Calculations on hexagonal CoIr₄ (P6₃/mmc) with r²SCAN yield a shear modulus of 207 GPa and a Young's modulus of 515 GPa.

Calculations on HfCo3B2 (P6/mmm) with r²SCAN yield a calculated band gap of 0.00 eV.

With r²SCAN, we obtain for trigonal NaPt₂Al₄ (P-3m1) a volume of 19.7 Å³ per atom.

Calculations on monoclinic NaAgGa₂O₄ (P2₁) with HSE06 yield a calculated least direct gap of 2.71 eV, a calculated band gap with spin-orbit coupling of 2.51 eV, a density of 5.12 g/cm³ and an energy above competing phases of 20 meV/atom.

Calculations on a (013) slab of triclinic CuMgZnTe₃ (P-1) with r2SCAN+rVV10 yield a surface energy of 0.32 J/m².

Calculations on Rb3KV4F24 (R-3) with r²SCAN yield a volume of 14.8 Å³ per atom.

Calculations on a (102) slab of monoclinic MoO₃ (molybdenum(VI) oxide) (P2₁/c) with r2SCAN+U+rVV10 yield a surface energy of 0.48 J/m².

Calculations on triclinic Y₈WMo₇O₂₄ (P1) with r2SCAN+U yield a magnetic moment of 0.00 μB per atom.

With r²SCAN, we obtain for a neutral hafnium vacancy defect in hexagonal Hf₂Sn (P6₃/mmc) a change of the net moment by a vacancy of 0.00 μB.

With PET-MAD corrected by r2SCAN, by classical dynamics, we obtain for monoclinic Na₂₃Sb₇S₃₂ (C2) (element: Na, temperature: 600, vacancies: 2) a log10 of Na's tracer diffusion coefficient (or its upper limit) at 600 K with 2% of its sites empty, in dynamics under a potential corrected by DFT of -5.10 cm²/s, a log ionic conductivity of Na (or its upper limit) at 600 K with 2% of its sites empty of 0.04 log₁₀ of S/cm and an activation energy of Na's diffusion with 2% of its sites empty, in dynamics under a potential corrected by DFT of 0.17 eV.

With r2SCAN+rVV10, against HSE06's band edges, we obtain for Sb on Te's site in BaTeI (Immm) a defect's deepest level, from the nearer band edge of 0.65 eV and a defect's donor level, below the conduction-band bottom of 0.95 eV.

Calculations on monoclinic CsGeSe₂ (C2/m) with r2SCAN+rVV10 yield a volume of 35.2 Å³ per atom.

With PBEsol, we obtain for a (001) slab of orthorhombic Mo₂GaB₂ (Pmmn) a surface energy of 1.47 J/m².

With PBEsol, we obtain for orthorhombic RuSiAsP (Pnma) a formation energy of -0.43 eV per atom.

With PBEsol, we obtain for tetragonal ZrTa₂ (I4/mmm) a shear modulus of 49 GPa and a Young's modulus of 132 GPa.

With r²SCAN, we obtain for tetragonal V₂Al₅Ge (P4/mmm) a lead of parallel spins over the best other order of -38 meV per magnetic atom.